the first intermediate in the aqueous cleavage of the Ge-Si bond of Ge(SiH3)(OH)F-SiH3 (a cluster model of SiGe) by OH⁻, 3 further explicit waters, etchant at 1 mol/L, associative path; at this point: adduct; ωB97M-V/SMD//B3LYP-D4; Wiberg bond index (WBI) for the Ge-Si bond to the departing group 0.94; IAO partial charge of the central Ge 0.87 e; q_IAO(leaving Si) 0.42 e
amorphous SiO2 surface carrying 4.1 × 10¹⁴ OH/cm², band of the antisymmetric C-H stretch of CH2 bonded to C and N (the lower in wavenumber of 2 such; one mode per cell) at the reacting site before the step (O)2Hf(NEtMe)2* + H2O → (O)2Hf(NEtMe)(OH)* + HNEtMe (earlier: Hf(NEtMe)4 binds at O-H and loses NEtMe as HNEtMe, then the grafted group loses NEtMe as HNEtMe to another O-H), 1.5 nm² cell; GGA-PBEsol (remark: not checked against measurements; one small patch, and a learned potential made the glass); IR intensity per cell from the dynamic dipole normal to the surface 0.9 km/mol
insertion MoO2Br2(g) + SiHCl(g) → MoO2(SiHBrCl)Br(g); ωB97X-D3(BJ) (remark: a species has a lower, rearranged form); Mo–Br distance in the product (broken bond) 3.71 Å; Mayer bond order of the broken Mo-Br bond in the product 0.06; newly formed Mo–Si bond distance in the product 2.53 Å; Mayer bond order (MBO) of the newly formed Mo–Si bond in the product 0.89; newly formed Si–Br bond distance in the product 2.20 Å; Mayer bond order (MBO) of the newly formed Si–Br bond in the product 1.16
amorphous In-Ga-Zn oxide (In:Ga:Zn = 3:2:1), O atom (bonded to 2 In and 1 Ga at 1.82 to 2.27 Å), defect-free, quenched sample 6; LAK on r²SCAN geometries (remark: such values missed their lab check; a learned potential made the glass); NQCC C_Q for ¹⁷O 4.86 MHz
the reaction Co(CH2CHCH2)(CO)3(g) + 3/2 HCHO(g) → Co(s) + 3/2 C2H2(g) + 9/2 CO(g) + 5/2 H2(g); RPBE//rev-vdW-DF2 (remark: this method missed its lab check, putting depositions too far uphill); ZPE-uncorrected reaction energy (electronic energies only) 5.86 eV; free energy of reaction, ΔG_r, at 200 °C and a partial pressure of 1 bar for each gas 1.17 eV; free energy of reaction, ΔG_r, at 300 °C and a partial pressure of 1 bar for each gas 0.34 eV; free energy of reaction, ΔG_r, at 400 °C and a partial pressure of 1 bar for each gas -0.48 eV
Ru (No. 194), atomic Br adsorbate on the (0001)-oriented surface, unreconstructed, with the A step (close-packed, with a square microfacet), on the vicinal (01-19) surface with terraces 10.5 Å wide on average, between A and B steps in turn, one Br per 8.1 Å of step, with Br at the step, bonded to 2 Ru of the step's edge; RPBE on rescaled PBEsol geometries (remark: not checked against measurements); E − E(most stable terrace site) -0.29 eV
gas-phase dissociation IrCp(CO) → IrCp + CO; CCSD(T)//ωB97X-D3(BJ) (remark: not checked against measurements; a ground state's spin is unsure); energy required to break the bond at T = 0 K 2.86 eV
ligand-transfer intermediate in the gas-phase reaction NbHF4 + BH3 → NbH2F3 + BH2F, singlet, with both the old and the new bonds; ωB97M-V//ωB97X-D3(BJ) (remark: not checked against measurements); ΔH(298 K) relative to separated reactants -64.9 kJ/mol